ditellurium pentoxide [P2_1] | HSE06 with spin-orbit coupling where it matters, averaged at 300 K, over all directions | mean hole mass in HSE06 3.38 mₑ
Cd2AsBr [I-42d] | HSE06 with spin-orbit coupling where it matters, averaged at 300 K, over all directions | mean hole mass in HSE06 1.29 mₑ
cubic indium(III) phosphide [F-43m] | HSE06 with spin-orbit coupling where it matters, averaged at 300 K, over all directions | mean hole mass in HSE06 0.54 mₑ; vs measured: hole mass = 0.64 m_e (weighted average)
cadmium diphosphide [Pna2_1] | HSE06 with spin-orbit coupling where it matters, averaged at 300 K, over all directions | mean hole mass in HSE06 0.62 mₑ